First-principles data

CuPtMn2 (space group F-43m)
functional: PBE
remark: not the ground state
Fermi-surface average of vF: 2.364 10⁵ m/s
maximum spin magnetic moment on a single atom: 3.473 μ_B

CsCl-type MgPd
functional: rVV10
remark: doubtful
Fermi-surface average of vF: 6.234 10⁵ m/s

In2NAs (space group P-4m2)
functional: PBEsol
Fermi-surface average of vF: 2.731 10⁵ m/s

TiCrCN (space group P4/mmm), on the lattice of TiHfCN
functional: PBE
Fermi-surface average of vF: 2.721 10⁵ m/s
maximum spin magnetic moment on a single atom: 2.660 μ_B

Bi2TeSe (space group R-3m)
functional: PBE
remark: doubtful
Fermi-surface average of vF: 9.718 10⁵ m/s

HfZrN2 (space group P-6m2), biaxially strained by -2% in the (0001) plane
functional: PBEsol
remark: doubtful
Fermi-surface average of vF: 4.950 10⁵ m/s

AuTlTe2 (space group I-4m2), lattice parameters set to AgTlTe2 values
functional: r2SCAN
Fermi-surface average of vF: 7.226 10⁵ m/s

PbSe (space group Pm-3m)
functional: r2SCAN
Fermi-surface average of vF: 4.536 10⁵ m/s

L12 LaPd3, (001)-plane biaxial strain: -3%, cell clamped out of plane
functional: PBE
Fermi-surface average of vF: 7.431 10⁵ m/s
strain energy per atom: 29.06 meV/atom
average in-plane normal stress (+ tensile, − compressive): -8.810 GPa

dhcp Pd (space group P6_3/mmc), biaxially strained by +3% in the (0001) plane
functional: revPBE+SOC
remark: doubtful
Fermi-surface average of vF: 2.037 10⁵ m/s

Co2P (space group Fm-3m), lattice parameters set to Rh2P values
functional: PBE
Fermi-surface average of vF: 3.408 10⁵ m/s
maximum spin magnetic moment on a single atom: 0.000 μ_B

L12 Au3Ni, pressurized to 4 GPa
functional: r2SCAN
Fermi-surface average of vF: 5.153 10⁵ m/s